{"formula": "a-SiO2 with 4.1 surface OH sites per nm²", "case": "band of the torsion of OH bonded to Si (one mode per cell) at the reacting site before the step O-H* + SiMe3(OEt) → O-SiMe2(OEt)* + CH4, 1.5 nm² surface cell", "xc": "DFT-PBEsol", "remark": "not checked against measurements; one small patch, and a learned potential made the glass; less sure, as it couples to atoms that were held", "infrared intensity per cell for polarization perpendicular to the surface [km/mol]": 9.4}